Si0.5Ge0.5(100), with OH on each dimer's Si and H on its Ge, on alternate sides of the row, reaction Ge-H* + Ru(tmm)(CO)3 → Ge-Ru(CO)3(tmm·H)* (Ru(tmm)(CO)3 = tricarbonyl(trimethylenemethane)ruthenium), 1.22 nm² cell, gas at 10 Pa / transition-state theory on optB88-vdW//r2SCAN+rVV10 (remark: r2SCAN+rVV10 missed its lab check on sticking probabilities; one random arrangement of the alloy) / common logarithm of the net per-site reaction rate in s⁻¹ at 150 °C, competition from other reactions ignored: -12.2 / common logarithm of the net per-site reaction rate in s⁻¹ at 250 °C, competition from other reactions ignored: -10.0 / common logarithm of the net per-site reaction rate in s⁻¹ at 350 °C, competition from other reactions ignored: -8.5 / common logarithm of the net per-site reaction rate in s⁻¹ at 450 °C, competition from other reactions ignored: -8.1
Ru(0001) (clean surface), reaction Ir(MeCp)(chd) → C12H14Ir* + H* (by C-H scission; Ir(MeCp)(chd) = (1,3-cyclohexadiene)(methylcyclopentadienyl)iridium), 1.01 nm² supercell / RPBE//r2SCAN+rVV10 (remark: r2SCAN+rVV10 missed its lab check on barriers; a higher saddle may lie on the way; crowded by its periodic images) / E$_{TS}$ relative to the separated reactants: 0.63 eV
hydroxyl-covered hexagonal La$_2$O$_3$(0001) (OH coverage 10.0 nm⁻²), reaction HfCl4 → HfCl3* + Cl* at a full inhibitor layer of butanethiol (bound by BuSH + OH* → C4H9S* + H2O; 5.8 per nm²), in-plane cell area 1.20 nm², pressure of the gas 10 Pa / transition-state theory on rev-vdW-DF2//r2SCAN+rVV10 (remark: not checked against measurements; an unconfirmed saddle; includes a rearrangement of the surface; other bonds change too; the inhibitors move aside, over an unknown barrier; the product can fall back, so it assumes a further step that takes 1 s; the slab has a lower form; the surface has many forms, and lower ones may exist; with estimated vibrations) / common logarithm of the net per-site reaction rate in s⁻¹ at 150 °C, competition from other reactions ignored: -31.6 / common logarithm of the net per-site reaction rate in s⁻¹ at 250 °C, competition from other reactions ignored: -28.3 / common logarithm of the net per-site reaction rate in s⁻¹ at 350 °C, competition from other reactions ignored: -26.0
Si(100)-(2×1), with one NH2 and one H on each dimer, and every NH2 on the same side of the row, reaction N-H* + MoOCl4 → N-MoOCl3* + HCl, 1.18 nm² cell / optB88-vdW//r2SCAN+rVV10 (remark: not checked against measurements; the adsorbed by-product has given its proton to another atom) / reaction energy from the separated reactants to the adsorbed products: -1.65 eV / by-product desorption energy: 1.18 eV
a-SiO$_2$ (4.1 OH/nm²), reaction [C7H5O2]* + Ru(EtCp)2 → EtCp* + [C7H5O2]Ru(EtCp) (Ru(EtCp)2 = bis(ethylcyclopentadienyl)ruthenium) at a full inhibitor layer of benzoic acid (bound by PhCOOH + OH* → C7H5O2* + H2O; 3.4 per nm²), in-plane cell area 1.45 nm², pressure of the gas 10 Pa / transition-state theory on rev-vdW-DF2//r2SCAN+rVV10 (remark: not checked against measurements; from a constrained structure, not a true saddle; one patch of a glass that a learned potential made; the slab has a lower form; with estimated vibrations) / log10(k/s⁻¹) from the adsorbed state at 250 °C: -41.5 / log10 of the reactive sticking probability at 250 °C: -54.1
β-Si3N4(0001) with 6.0 OH and 6.0 NH per nm², carrying the product of O-H* + Ru(cymene)(chd) → O-Ru(cymene)(chd·H)*, reaction Ru(cymene)(chd·H)* + H2 → RuH(cymene)(chd·H)* + H* (with that H on an atom that held the fragment), in-plane cell area 1.50 nm², pressure of the gas 10 Pa / transition-state theory on rev-vdW-DF2//r2SCAN+rVV10 (remark: not checked against measurements; a by-product's leaving isn't counted; a lower path may exist; a product has no bond to the surface, and might desorb; other bonds change too; the product can fall back, so it assumes a further step that takes 1 s; the slab has a lower form; with estimated vibrations) / common logarithm of the net per-site reaction rate in s⁻¹ at 150 °C, competition from other reactions ignored: -7.6 / common logarithm of the net per-site reaction rate in s⁻¹ at 250 °C, competition from other reactions ignored: -5.5 / common logarithm of the net per-site reaction rate in s⁻¹ at 350 °C, competition from other reactions ignored: -5.7 / common logarithm of the net per-site reaction rate in s⁻¹ at 450 °C, competition from other reactions ignored: -6.2
amorphous HfO2 with 6.7 OH per nm², reaction O-H* + Hf(NEtMe)4 → O-Hf(NEtMe)3* + HNEtMe (Hf(NEtMe)4 = tetrakis(ethylmethylamido)hafnium) at a full inhibitor layer of (dimethylamino)trimethylsilane (bound by SiMe3(NMe2) + H* → SiC3H9* + C2H7N; 2.5 per nm²), less one molecule per cell,, 1.19 nm² cell, gas at 10 Pa / transition-state theory on r2SCAN+rVV10 (remark: not checked against measurements; from a constrained structure, not a true saddle; one patch of a glass that a learned potential made; the top may be a constrained point on the way into the layer; with estimated vibrations) / log10 of the rate constant of the reverse reaction in s⁻¹ at 250 °C: 3.1 / log10 of the reactive sticking probability at 250 °C: -7.0
Co(0001) (clean surface), reaction [C4H9O3P]H* + MoCl5 → [C4H9O3P]MoCl4* + HCl at a full inhibitor layer of butylphosphonic acid (bound by BuPO3H2 → PC4H10O3* + ½ H2; 5.4 per nm²), 1.47 nm² supercell / rev-vdW-DF2//r2SCAN+rVV10 (remark: not checked against measurements; from a constrained structure, not a true saddle; the adsorbed precursor is ionized, so this holds only at about one per cell) / activation energy E$_a$ referenced to the adsorbed state: 5.27 eV